Simulation summary

Crystal & System & Method & Quadrupole coupling constant CQ(²⁷Al) [MHz] & Voronoi atomic spin population ρ [electrons] \\
\hline
sapphire (Al2O3) & substitutional zirconium impurity at the aluminum site complexed with a substitutional zinc impurity at the aluminum site (Zr_Al–Zn_Al), charge +1, spin 1/2, about C1 symmetry, nucleus: Al with 6 O at 1.85 to 2.02 Å, 2.02 Å from the atom with the most spin & DD-PBE0 on HSE06 geometries & 4.24 & -0.005 \\